## Be2CdS2Se [#36]
PET-OMat-S (machine-learned potential) results
bulk modulus: 72 GPa

## NaLiMgCl4 (sodium lithium magnesium chloride) [#10]
PBEsol results
bulk modulus: 22 GPa

## Ta2PtTi3 [R-3m]
PBEsol results
bulk modulus: 185 GPa

## ordered ZnTe0.875S0.125 [#156]
PBEsol results
bulk modulus: 52 GPa

## La2Ni3P4 (lanthanum nickel phosphide) [#115]
PBEsol results
bulk modulus: 134 GPa

## KCu4S3 (potassium copper sulfide) [#123]
PBEsol results
bulk modulus: 54 GPa

## intermetallic Ti3Fe2Ga [#123]
MACE-MPA-0 (machine-learned potential) results
bulk modulus: 150 GPa

## ordered Al0.25Ga0.75Y [#123]
PET-OMat-S (machine-learned potential) results
bulk modulus: 65 GPa

## MgY2ScAs (magnesium yttrium scandium arsenide) [#123]
PBEsol results
bulk modulus: 57 GPa

## In6GaSb2As5 [#160]
PET-OMAD-S (machine-learned potential) results
bulk modulus: 50 GPa

## Ta2Nb [P4/nmm]
PBEsol results
bulk modulus: 199 GPa

## VTiSiC3 [P3m1]
PBEsol results
bulk modulus: 199 GPa